| crystal | space group | system | functional | remark | result |
|---|---|---|---|---|---|
| tetragonal TaPd5Zn4 | No. 123 | - | vdW-DF2 | - | density of states within about 0.2 eV of the Fermi level 0.336 states/eV per atom |
| tetragonal MoAl4 | No. 87 | - | hybrid DFT (HSE06) | - | density of states within about 0.2 eV of the Fermi level 0.410 states/eV per atom |
| tetragonal HfPdNi | No. 107 | - | DFT (r2SCAN) | - | density of states within about 0.2 eV of the Fermi level 0.671 states/eV per atom; mean Fermi velocity 3.673 10⁵ m/s |
| rhombohedral Nb2CSb | No. 166 | (11-20) surface, 11.4 Å thick film | BLYP | - | density of states within about 0.2 eV of the Fermi level 0.728 states/eV per atom |
| TaNb2 | I4/mmm | (001) surface, 19.7 Å film | MS-PBEl | - | density of states within about 0.2 eV of the Fermi level 1.247 states/eV per atom |
| La2Rh2Zn | - | (001) film, about 12 Å thick (on the ordered crystal's own axes), with Pt for the outermost Rh | DFT-PBEsol | - | density of states within about 0.2 eV of the Fermi level 0.760 states/eV per atom |
| Sr3CaZn2 | P4/mmm | (110) surface, 5.5 Å film | DFT (r2SCAN) | doubtful | density of states within about 0.2 eV of the Fermi level 0.869 states/eV per atom |
| MgZrSn | - | (001) thin film, ca. 8 Å thick, in the ordered crystal's own setting, outermost Sn sites occupied by Si | DFT (r2SCAN) | doubtful | density of states within about 0.2 eV of the Fermi level 0.862 states/eV per atom |
| tetragonal TiRh8 | No. 139 | (110) surface, 11.4 Å thick film | N12 | - | density of states within about 0.2 eV of the Fermi level 1.464 states/eV per atom |
| tetragonal ZrCoPt2 | No. 139 | (100) surface, 5.8 Å thick film | hybrid DFT (HSE06) | - | density of states within about 0.2 eV of the Fermi level 0.462 states/eV per atom; spin polarisation near the Fermi level -10.05 %; largest spin moment on one atom 2.296 μB |
| tetragonal EuPdGe3 | No. 107 | (100) surface, 4.4 Å thick film | hybrid DFT (HSE06) | - | density of states within about 0.2 eV of the Fermi level 0.291 states/eV per atom; spin polarisation near the Fermi level 26.52 %; largest spin moment on one atom 6.989 μB |
| MnNi5 | - | (10-10) film, about 7 Å thick ({11-20} on the underlying hexagonal axes), with Pd for the outermost Ni | DFT (r2SCAN) | - | density of states within about 0.2 eV of the Fermi level 0.881 states/eV per atom; spin polarisation near the Fermi level -74.28 %; largest spin moment on one atom 3.806 μB |